First-principles data

Calculations on Pd on Hf's site in HfO2 (P42/nmc) with HSE06 (remark: this charge state isn't settled) yield a distance from the Pd atom to its nearest neighbour, O (charge +4) of 1.92 Å, a displacement of the Pd atom from the lattice site (charge +4) of 0.34 Å, a distance from the Pd atom to its nearest neighbour, O (charge +3) of 1.93 Å, a displacement of the Pd atom from the lattice site (charge +3) of 0.28 Å, a distance from the Pd atom to its nearest neighbour, O (charge 0) of 1.97 Å and a displacement of the Pd atom from the lattice site (charge 0) of 0.42 Å.